r2SCAN gives a Ga atom (bonded to 4 O at 1.81 to 1.90 Å) in reduced-density amorphous InGaZnO$_4$ (ρ = 4.75 g cm⁻³) (non-defective cell, melt-quench realization 7) (remark: such values missed their lab check; a learned potential made the glass) a quadrupole coupling C_Q of ⁷¹Ga of 26.7 MHz and a field-gradient asymmetry η of 0.40.